Within r2SCAN+rVV10, CdMnGe (space group P4/nmm) is found to have an atomic volume of 18.0 Å3/atom.
HfPtGe (space group P6₃mc) was studied in r2SCAN, where its atomic volume equals 17.6 Å3/atom.